First-principles data

ZrTi2S2Se4 (space group P3m1) was studied in rVV10, where its incompressibility equals 37 GPa.
Within PBEsol, Cu3TaS2Te2 (space group Cmm2) (+3% uniaxial strain along [010], other dimensions held) is found to have a strain energy per atom of 4.376 meV per atom and a σ (uniaxial, tension positive) of 2.033 GPa.
Ba3CaSe4 (space group P4/mmm) was studied in r2SCAN, where its formation enthalpy equals -2.3 eV/atom.
SnZnLiNaSe4 (space group Pc) was studied in HSE06, where its volume equals 27 Å³/atom.
TiTe (space group Pnma) was studied in r2SCAN, where its electronic density of states near the Fermi level (within about 0.4 eV) equals 0.688 states/eV per atom.
In3SbP2As2 (space group Amm2) (on the lattice of In3GaP2As2) was studied in PBEsol, where its electronic density of states near the Fermi level (within about 0.2 eV) equals 0.267 states/eV per atom.
Within HISS, AlZn3La2 (space group Cm) is found to have an electronic density of states near the Fermi level (within about 0.2 eV) of 0.519 states/eV per atom.
Within HSE06, HfZrGe2O8 (space group I-4m2) (remark: doubtful: it includes the strain energy of another functional's geometry) is found to have an alloy formation enthalpy from the I41/amd parent compounds ZrGeO4 and HfGeO4 of 0.424 meV per atom.
Within r2SCAN, In4NP2As (space group P3m1) is found to have a ρ of 5.343 g/cm³, a nearest-neighbor distance averaged over all atoms of 2.423 Å, a lattice parameter along the a axis of 4.054 Å, a c-axis length of 13.33 Å and an average distance from the As site to its 4 nearest neighbors of 2.585 Å.
Within r2SCAN, MgBe5S2Te4 (space group P3m1) (+3% uniaxial strain along [0001], other dimensions held) is found to have a strain energy per atom of 8.270 meV per atom and a σ (uniaxial, tension positive) of 4.004 GPa.
Within HSE06, PdTa2Si2 (space group Immm) (remark: without LO-TO splitting) is found to have a maximum zone-center phonon frequency (no LO-TO splitting) of 506 cm⁻¹.
Within HSE06, Mg2Cd3Se3Te2 (space group R3m) is found to have a calculated lowest direct band-gap energy E_dir of 1.244 eV.
Within r2SCAN, Ge2STe (space group Cm) (remark: doubtful: it relaxed to a cell whose proportions differ from the given one's by over 8%) is found to have a volume of 25 Å³/atom.
NbTi5C3 (space group P31m) was studied in PET-OMAD-S (machine-learned potential), where its formation enthalpy equals -0.7 eV/atom.
SnPdS4 (space group C2/m) was studied in PBEsol+DMFT, where its largest paramagnetic-state d-shell local moment at long times equals 0.026 μ_B and its largest instantaneous d-shell magnetic moment equals 0.993 μ_B.
Within LDA, rock-salt YAs (space group Fm-3m) is found to have a Voigt–Reuss–Hill shear modulus of 58.14 GPa, a polycrystalline Young's modulus (Hill) of 142.9 GPa, an elastic stiffness constant C11 of 215.9 GPa, an elastic stiffness constant C12 of 24.05 GPa, an elastic stiffness constant C44 of 41.08 GPa and a largest normal-mode wavenumber at the simulation cell's Brillouin-zone center of 208.8 cm⁻¹.
Zn3CdS2Se2 (space group Pm) was studied in PET-MAD-S 1.6 (machine-learned potential), where its incompressibility equals 64 GPa.
Nb2BaO6 (space group C2/m) (-2.4% uniaxial strain along [001], other dimensions held) was studied in G0W0+BSE, where its lowest direct exciton binding energy equals 0.958 eV and its real part of the complex refractive index at 589 nm with excitonic effects equals 2.062.
Within r²SCAN+D3(BJ), Cd2MgTe3 (space group Cmc21) (-0.75% uniaxial strain along [001]) is found to have a volume of 34 Å³/atom.
BeO (space group F-43m) was studied in rSCAN, where its calculated lowest direct band-gap energy E_dir equals 8.566 eV. Measurements on BeO (P63mc) find a band gap of 10.4 eV.
W3Nb2 (space group R-3m) was studied in PBEsol, where its lowest zone-center optical phonon frequency (negative if imaginary) equals 159.7 cm⁻¹.
Within HSE06, AlGa2InAs4 (space group Pmm2) (+1.6% biaxial strain in the (100) plane) is found to have a volume of 25 Å³/atom.
Ga3Ni2Ru (space group P4/mmm) was studied in MACE-MPA-0 (machine-learned potential), where its lowest zone-center optical phonon frequency (negative if imaginary) equals 83.87 cm⁻¹.
W2VS4 (space group C2/m) was studied in HSE06, where its formation enthalpy equals -0.9 eV/atom.
Within HISS, LaHS2 (space group P21/m) (-3% uniaxial strain along [100], other dimensions held) (remark: without LO-TO splitting) is found to have a maximum zone-center phonon frequency (no LO-TO splitting) of 2788 cm⁻¹.
Ag3RuY4 (space group P4/mmm) was studied in WC, where its electronic density of states near the Fermi level (within about 0.2 eV) equals 0.757 states/eV per atom.
Within r2SCAN, SnSiO4 (space group Cmmm) (+1.5% shear strain between [001] and [010]) is found to have a calculated lowest direct band-gap energy E_dir of 2.983 eV.
PtBa2H4 (space group I4/mmm) was studied in BEEF-vdW, where its incompressibility equals 31 GPa.
Within PBEsol, Al3AgIr2Zr3 (space group P-62m) is found to have a volume of 17 Å³/atom.
PdK2S2 (space group Cmc21) was studied in r2SCAN, where its volume equals 25 Å³/atom.
Within r2SCAN, KF (space group Fm-3m) (+1.6% biaxial strain in the (111) plane) is found to have a lowest zone-center optical phonon frequency (negative if imaginary) of 187.1 cm⁻¹.
PdHf2Te6 (space group R-3) was studied in PET-OMAD-S (machine-learned potential), where its Voigt–Reuss–Hill shear modulus equals 11.65 GPa, its polycrystalline Young's modulus (Hill) equals 30.58 GPa, its largest normal-mode wavenumber at the simulation cell's Brillouin-zone center equals 181.4 cm⁻¹, its Voigt-Reuss-Hill Poisson ratio ν_VRH equals 0.312, its longitudinal sound velocity vl (polycrystalline) equals 2.292 km/s and its isotropic aggregate VS equals 1.197 km/s.